Computed values

With r2SCAN, we obtain for the (110) face of BLiSi [No. 216] a work function of 3.59 eV.

With r²SCAN+U, we obtain for FFeO [No. 65] an energy of formation of -2.05 eV/atom.

Calculations on the (203̄) face of Mg₅O₇Zn₂ [No. 12] with r2SCAN yield a surface energy of 1.27 J/m2.

With r²SCANh, we obtain for Cl₅H₂K₃Mn₂ [No. 71] a volume of 21.8 Å³/atom.

Calculations on the (0001) face of hexagonal Mn₅Si₃ with r2SCAN (remark: on (0001), with the saddle 0.05 eV below the gas) yield a barrier to splitting gaseous NH3 in r2SCAN of 0.00 eV.

Calculations on B₂F₂O₃Sr [No. 14] with HSE06 yield a computed least direct gap of 9.67 eV and a computed band gap with spin-orbit coupling of 9.12 eV.

Calculations on Ga₄O₉Sc₂ [No. 12] (carriers: electrons) with HSE06 yield a least vertical distance from the electrons' band to the next, near its edge, in HSE06, up to 5 eV of 0.62 eV.

With r2SCAN, we obtain for Ca6Bi2S9 [C2/c] an energy of formation of -1.83 eV/atom.